DFT results

TaNiGa (space group Cmcm, No. 63)
functional: HSE06 hybrid DFT
remark: doubtful: it includes the strain energy of another functional's geometry
energy relative to the F-43m structure: 48.58 meV/atom